Task: estimate the GGA-PBEsol result for HfSn2GeO8 (space group Pm) (on the lattice of HfTi2GeO8).
Answer: G_VRH 13.53 GPa, VRH Young's modulus 32.84 GPa, Hill-averaged Poisson ratio 0.214, polycrystalline longitudinal elastic wave velocity v_l 2.737 km/s and polycrystalline shear wave velocity 1.652 km/s

Task: estimate the GW (G0W0 from PBE) result for monoclinic NaOH (space group P21/m).
Answer: calculated minimum vertical band gap 5.626 eV